DFT results

Q: What does DFT-r2SCAN give for tetragonal ScAuAg intermetallic in I4mm (-2% uniaxial strain along [110])?
A: The lowest zone-center optical phonon frequency (negative if imaginary) is 106.4 1/cm.

Task: estimate the DFT-PBEsol result for hexagonal ScPdGa intermetallic in P$\bar{6}$m2.
Answer: bulk modulus B$_0$ 112 GPa

Q: What does DFT-r2SCAN give for trigonal HgZn$_3$STe$_3$ in P3m1?
A: The cell parameter a is 4.270 Å, the lattice constant c is 14.12 Å, the mass density is 6.046 g/cm3, the mean nearest-neighbor separation is 2.563 Å, the shortest center-to-vertex distance in the S coordination polyhedron is 2.333 Å and the longest center-to-vertex distance in the S coordination polyhedron is 2.538 Å.

Task: estimate the r2SCAN+SOC result for LaPtSi in I41md (-0.5% biaxial strain in the (001) plane).
Answer: mean atomic volume 22.0 A^3/atom

Q: What does PET-OMAD-S (machine-learned potential) give for orthorhombic Nb$_3$Cu intermetallic in Cmmm?
A: The bulk modulus B$_0$ is 153 GPa.

Task: estimate the DFT-HSE06 result for trigonal PbRuTeO$_6$ in P312 (at 10 GPa) (remark: without LO-TO splitting).
Answer: maximum zone-center phonon frequency (no LO-TO splitting) 718 1/cm

Task: estimate the RPA@r2SCAN result for tetragonal Ti$_2$ZrRh intermetallic in P4/mmm.
Answer: E$_{form}$ -0.38 eV atom⁻¹

Task: estimate the DFT-r2SCAN result for monoclinic HgMoO$_4$ (mercury molybdenum oxide) in C2/c.
Answer: average high-frequency dielectric constant 4.952 and n$_∞$ (orientational average) 2.225

Task: estimate the PET-OMat-S (machine-learned potential) result for 2H-YCuO$_2$ in P6$_3$/mmc (+0.8% biaxial strain in the (10-10) plane).
Answer: strain energy 1.690 meV/atom and half-trace of the in-plane stress tensor (compression negative) 2.110 GPa

Q: What does mTASK give for rhombohedral LiMgTeI in R3m (remark: doubtful)?
A: The directionally averaged hole effective mass (harmonic mean) is 0.646 m_e.

Q: What does r2SCAN+rVV10 give for FeRu2Co3Ga6 in C2/m?
A: The mean atomic volume is 12.2 A^3/atom.

Task: estimate the PET-OMAD-S (machine-learned potential) result for InGaAl2Sb3As in Cm.
Answer: mean atomic volume 28.6 A^3/atom